## IGZO in P2/m, Al–Li defect pair (Al_Ga–Li_Zn), cation-ordered structure, total magnetic moment 1 μB for q = 0 and 0 μB for q = -1
r2SCAN + one-dimensional multiphonon theory with HSE06 coupling results
remark: the pair isn't bound at some charges; depends on the cell's size; from an extrapolated curve; near or past the s-wave limit, so it only shows fast capture; such values missed their lab check badly, and real capture can be far faster
direct multiphonon capture cross-section at 300 K (hole capture at charge -1): 1.6e-14 cm²

## rutile TiO2 in P42/mnm, Mn on Ti's site, net spin 4 μB at charge -1 and 5 μB at charge -2
r2SCAN + one-dimensional multiphonon theory with HSE06 coupling results
remark: the carrier changes its orbital on the way; depends on the cell's size; the host also self-traps holes; from an extrapolated curve; other routes probably dominate; such values missed their lab check badly, and real capture can be far faster
direct multiphonon capture cross-section at 300 K (hole capture at charge -2): 1.7e-22 cm²

## monoclinic hafnium oxide, Fe interstitial, M_tot = 4 μ_B at q = +2, M_tot = 3 μ_B at q = +1
HISS + one-dimensional multiphonon theory with HSE06 coupling results
remark: other routes probably dominate; depends on where the coupling is taken; such values missed their lab check badly, and real capture can be far faster
direct multiphonon capture cross-section at 300 K (electron capture at charge +2): 6e-23 cm²